Simulation summary

r²SCAN predicts that ZnPtF$_{6}$ (R-3, No. 148) has a frequency of the highest polar LO mode of 640 cm^-1.

r²SCAN+U and HSE06 gives BiNi$_{2}$ScO$_{6}$ (R3, No. 146) a frequency of the highest polar LO mode of 650 cm^-1.

r²SCAN gives PtIn$_{8}$O$_{8}$ (Fm-3m, No. 225) a frequency of the highest polar LO mode of 570 cm^-1.